Ra4SO3 (C2/m) by PET-MAD-S 1.6+D3(BJ) (machine-learned potential) → volume 27.3 Å³/atom
orthorhombic Al$_{2}$AsIn$_{2}$PSb$_{2}$ (Fmm2), +2% [100] uniaxial strain, lateral dimensions fixed by HSE06 → theoretical band gap 0.91 eV
rhombohedral F$_{6}$FrIr (R-3) by PBEsol (remark: without LO-TO splitting) → top optical phonon 644 cm-1
orthorhombic Mo$_{3}$Nb$_{2}$Ta (Cmmm) by PET-OMat-S (machine-learned potential) → lowest optical phonon at the zone centre (negative if imaginary) 55.36 cm⁻¹
monoclinic NbO$_{2}$S$_{4}$SnTa (Cm) by LDA (remark: doubtful: it includes the strain energy of another functional's geometry) → energy of formation -1.47 eV/atom
PtRuNi2Si2 (P4mm) by TPSS → density of states within about 0.4 eV of the Fermi level 0.739 states/eV per atom
RbKZnO2 (I4mm) by LDA → lowest optical phonon at the zone centre (negative if imaginary) 68.92 cm⁻¹
tetragonal GaMnNi$_{2}$ (P4/mmm) by PBEsol+DMFT → largest lasting moment of a d shell in the paramagnet 3.501 μB, largest instantaneous moment of a d shell 3.657 μB
monoclinic LiNbF$_{6}$ (lithium hexafluoroniobate) (C2/m) by PBEsol (remark: doubtful) → mean electron mass 6.23 m_e
rhombohedral Cd$_{4}$MgSe$_{5}$ (R-3m) by mBEEF (remark: doubtful: it includes the strain energy of another functional's geometry) → energy of formation -0.65 eV/atom
KFePb2O6 (R3) by optPBE-vdW (remark: not the ground state) → net moment 0.28 μB/atom
trigonal Al$_{3}$As$_{3}$GaSb (P3m1), ε$_{biax}$ = +2.4% in the (0001) plane by PBEsol → energy relative to the unstrained cell 12.07 meV/atom, mean in-plane stress, positive in tension 3.177 GPa
Mg2Rh (P-3m1) by AM05 → volume 16.3 Å³/atom
tetragonal Na$_{2}$S (sodium monosulfide) (P4$_{2}$/mnm) by PBEsol (remark: without LO-TO splitting) → top optical phonon 253 cm-1
monoclinic C$_{2}$N$_{2}$NiSSe (Cm) by PBEsol+DMFT → largest lasting moment of a d shell in the paramagnet 1.750 μB, largest instantaneous moment of a d shell 1.835 μB
monoclinic Br$_{2}$ClI$_{3}$Rb$_{2}$Zr (Cm), uniaxially strained by +3% along [001] by LDA → theoretical smallest direct gap 1.738 eV
CuGe2MnY (I-4m2, no. 119) by PBEsol+DMFT → largest lasting moment of a d shell in the paramagnet 2.883 μB, largest instantaneous moment of a d shell 3.175 μB
cubic Cd$_{4}$LaY (F-43m) by PBEsol → lowest optical phonon at the zone centre (negative if imaginary) 60.55 cm⁻¹
orthorhombic CaO$_{2}$Sr (Pnma) by LDA (remark: doubtful) → hole mass (harmonic mean over directions) 1.270 m_e
hexagonal Al$_{3}$MnTiZr$_{2}$ (P6mm) by r2SCAN (remark: doubtful) → net moment 0.30 μB/atom
tetragonal AlFe$_{2}$MoN (P4/mmm) by PBEsol → volume 11.5 Å³/atom
trigonal CrGa$_{2}$Te$_{4}$ (P-3m1) by HSE06 → theoretical band gap 0.00 eV
TaNb3 (Cmcm) by HSE06 → energy of formation 0.00 eV/atom
emplectite (BiCuS$_{2}$), uniaxially strained by -0.8% along [001] by PBEsol (remark: without LO-TO splitting) → top optical phonon 325 cm-1